Simulation summary

[PBEsol] rhombohedral Y₂SiSe(101̄0) slab (R3̄m, No. 166), 3.5 Å film: D(E) averaged from about 0.2 eV below to about 0.2 eV above EF = 0.864 states/eV per atom
[PBEsol] trigonal GaB₂P₂Sb (P3m1, No. 156): compression modulus = 109 GPa
[r2SCAN+D3(BJ)] orthorhombic Ca₂MgAsSb(100) slab (Cmc2₁, No. 36), 8.8 Å film: surface energy per unit area = 1.1 J/m²
[r²SCAN] tetragonal La₂Ru₃RhGe₄ (P4̄m2, No. 115), neutral antisite lanthanum on the ruthenium sublattice (La_Ru) (site 1 of 3), 30-atom cell: D(E) averaged from about 0.4 eV below to about 0.4 eV above EF = 0.501 states/eV per atom
[HSE06+D3(BJ)] trigonal Zr₄SnSe₅Te₅ (P3m1, No. 156), antimony replacing tellurium (Sb_Te) (site 5 of 5), 1 in 15: ΔE_sub = 1.8 eV
[PET-OMAD-S (machine-learned potential)] monoclinic ZnHgV₂O₇ (C2, No. 5): atomic volume = 13 Å³ per atom
[LDA] L12 VPd₃, iron replacing vanadium (Fe_V), 1 in 8 (remark: doubtful): total magnetization of the cell = 12.23 Bohr magnetons
[r²SCAN] trigonal Co₂BiO₆ (P3̄1m, No. 162), neutral antisite bismuth on the cobalt sublattice (Bi_Co), 27-atom cell: D(E) averaged from about 0.4 eV below to about 0.4 eV above EF = 0.502 states/eV per atom, DOS spin polarization near EF = -34.75 %, total magnetization of the cell = 1.534 Bohr magnetons, maximum local spin moment = 0.351 Bohr magnetons